Simulation summary

At the mBJ level, CsMg4As3 in #123 shows a computed maximum gap around the Fermi energy of 1.902 eV and a computed occupied-unoccupied gap of 1.902 eV. At the DFT (PBEsol) level, the (010) surface plane of ordered Ga0.5Al0.5As0.25Sb0.75 in #8 (8.5 Å film) shows a surface energy σ of 0.6 J m⁻². According to DFT-LDA, a neutral Ca interstitial in Ca2CdI6 in P-31m (27-atom cell, from the pure elements) (remark: doubtful: it includes the strain energy of another functional's geometry) has an energy of formation of -0.8 eV. At the vdW-DF3-opt1 level, the (010) surface plane of TaW2Mo in #44 (6.7 Å film) (remark: doubtful: it includes the strain energy of another functional's geometry) shows a surface energy σ of 3.4 J m⁻². According to HSE06 hybrid DFT, Nb substituting for U in UB2 in P6/mmm (1 in 12) has a density of states within about 0.4 eV of the Fermi energy of 0.491 states/eV per atom. At the HSE06 hybrid DFT level, a Ti dopant on a Zr site in ZrS in #109 (1 in 18) shows a substitutional energy of 0.7 eV. According to HSE03, a two-dimensional crystal of ordered Hf0.75Ti0.25SSe in #8 (1 layer) has a computed electronic band gap of 0.9 eV. At the DFT-LDA level, the (110) surface plane of Pb2HgO2Cl2 in #12 (11.0 Å film) (remark: doubtful: it includes the strain energy of another functional's geometry) shows a surface energy σ of 0.6 J m⁻².